Computed values

AlHfTi₆ in P6̄m2 (1/1 superlattice) was studied in r2SCAN meta-GGA, where its density ρ equals 5.779 g/cm^3, its average nearest-neighbor distance equals 2.893 Å, its a equals 5.909 Å, its c equals 4.682 Å, its average distance between Al and its 12 nearest neighbours equals 2.920 Å and its average distance between Hf and its 12 nearest neighbours equals 2.930 Å.
CrMoP₂ in P3̄m1 (3/3 superlattice) was studied in r2SCAN meta-GGA, where its formation energy equals -0.52 eV atom⁻¹.
Within LAK, cerium disulfide (CeS₂) in Fm3̄m is found to have a photon energy at which the absorption coefficient reaches 10 μm⁻¹ of 1.304 eV, a R(589 nm) of 35.27 %, an optical constant n at 589 nm of 2.739, an imaginary part of the refractive index at 589 nm of 1.716, an optical constant n at 193 nm of 2.763 and an imaginary part of the refractive index at 193 nm of 1.381.
Within DFT (PBEsol), Al₂Co₂NbRu₂Ta in P4̄m2 (2/2 superlattice) is found to have a net magnetization of 0.24 μB/atom.
Within r2SCAN meta-GGA, Co₂IrMo₄Rh in P4/mmm (1/1 superlattice) is found to have a density of electronic states g(E) within roughly 0.4 eV on either side of the Fermi level of 0.625 states/eV per atom.
ZrTaSTe3 in P3m1 was studied in r2SCAN+D3(BJ), where its density ρ equals 7.065 g/cm^3, its average nearest-neighbor distance equals 2.733 Å, its a equals 3.759 Å, its c equals 13.20 Å and its average distance between S and its 3 nearest neighbours equals 2.551 Å.
Within rev-vdW-DF2, Ag₃Al₂Cu₃ in Pmm2 (1/1 superlattice) is found to have a density of electronic states g(E) within roughly 0.4 eV on either side of the Fermi level of 0.311 states/eV per atom.
Within HSE06+D3(BJ), 1T-SSeV (1/1 superlattice) is found to have a computed Eg of 0.00 eV.
Cd₃Tm in Pm3̄m was studied in DFT (PBEsol), where its net magnetization equals 0.31 μB/atom.
Within MACE-MPA-0 (machine-learned potential), GeS₄Sn in I4̄ (1/1 superlattice) is found to have a cell volume per atom of 27.3 A^3/atom.
Gd₂KRbS₂Se₂ in Pm (2/2 superlattice) was studied in DFT (PBEsol), where its average distance between Rb and its 6 nearest neighbours equals 3.319 Å and its average distance between K and its 6 nearest neighbours equals 3.272 Å.
Within DFT-LDA, AlFeLa₂O₆ in Fm3̄m (1/1 superlattice) (remark: doubtful) is found to have a cell volume per atom of 10.5 A^3/atom.
EuHLiTe in P4/nmm was studied in r2SCAN meta-GGA, where its Hill shear modulus equals 25.78 GPa, its E_Hill equals 62.40 GPa, its c11 equals 83.47 GPa, its c12 equals 13.48 GPa, its c13 equals 24.86 GPa and its c33 equals 41.47 GPa.
Nb₂SSe in Pmm2 (1/1 superlattice) was studied in HSE06 hybrid DFT (remark: doubtful: it includes the strain energy of another functional's geometry), where its formation energy equals -0.89 eV atom⁻¹.
TaTi in P4/mmm (3/3 superlattice) was studied in EAM (force field) (remark: doubtful: it relaxed to a cell whose proportions differ from the given one's by over 8%), where its cell volume per atom equals 18.0 A^3/atom.
MnCu4ZnIn2 in P4/mmm was studied in AM05, where its computed Eg equals 0.00 eV.